Calculated properties

LAK on r2SCAN geometries gives an O atom (bonded to 2 In and 2 Zn; 3.91 Å from the defect) at interstitial H (charge -1; as a hydroxyl; nearest metals Zn at 2.4 Å, Ga at 2.5 Å, In at 2.7 Å, In at 2.7 Å and In at 2.7 Å) in non-crystalline In–Ga–Zn oxide with [In]:[Ga]:[Zn] = 2:1:3 (remark: such values missed their lab check; a learned potential made the glass; metals trap two of the electrons, and in HSE06 such forms are almost never as stable as charge +1; includes a lasting rearrangement of the glass; the sign means little, as η is near 1) an oxygen-17 quadrupolar coupling C_Q of -2.73 MHz.

r2SCAN+rVV10 gives a single Ti adatom on bare RuO2(110) (including any reaction with the surface) (remark: this method missed its lab check; it reacts with the surface, and a lower structure may well be missing; the slab's magnetism may be an artefact) an E_bind vs. free atom (> 0 if bound) of 7.74 eV.

PBE0-D3(BJ)/SMD//B3LYP-D4 gives the aqueous-phase Ge-H cleavage reaction between HF and the GeH2(SiH3)-H cluster representing SiGe (with 3 extra water molecules treated explicitly, 1 mol L⁻¹ etchant, direct pathway involving no adduct) (remark: this method missed its lab check; the change with temperature is unreliable; ωB97M-V's barriers for Ge and SiGe are far above those from measured etch rates) a log10(k_Eyring/s⁻¹) per bond at 80 °C with 1 mol/L etchant of -9.4.

LDA gives wurtzite Al0.67Sc0.33N with Y on 16.7% of the cation sites ((0001) film at +1% biaxial strain, one quasi-random Al24Sc16Y8N48 cell) (remark: not checked against measurements) a longitudinal wave velocity along the c axis at constant electric displacement of 7.59 km s⁻¹.

r2SCAN gives a substitutional Cr impurity at the Y site in YAl3N4 [#8] (ordered phase of the alloy) a chromium Bader net charge at a total defect charge of +3 of 1.86 e, a chromium Bader net charge at a total defect charge of +2 of 1.79 e, a chromium Bader net charge at a total defect charge of +1 of 1.70 e, a chromium Bader net charge at a total defect charge of 0 of 1.54 e and a chromium Bader net charge at a total defect charge of -1 of 1.25 e.

PBE0-D3(BJ)//ωB97X-D3(BJ) gives the gas-phase dissociative electron attachment e⁻ + Ni(EtCp) → Ni⁻ + EtCp (remark: not checked against measurements) a minimum energy thermochemically required for the reaction at 0 K of 1.56 eV.

PW6B95-D3(BJ)//ωB97X-D3(BJ) predicts that the product complex of the gas-phase ligand exchange Ta(CH3)3Cl2 + BH3 → TaH(CH3)2Cl2 + BH2CH3 (singlet) (remark: not checked against measurements) has a ΔH_298 with respect to the isolated reactants of -160.4 kJ mol⁻¹.

r2SCAN + one-dimensional multiphonon theory with HSE06 coupling gives a substitutional Pd impurity at the Ga site in wurtzite GaN [#186] (N↑ − N↓ equivalent to 2 μB at q = +1 and 3 μB at q = 0) (remark: the carrier changes its orbital on the way; from an extrapolated curve; such values missed their lab check badly, and real capture can be far faster) a direct non-radiative multiphonon capture cross-section for holes at 300 K, defect initially in charge state 0 of 1.2e-16 cm².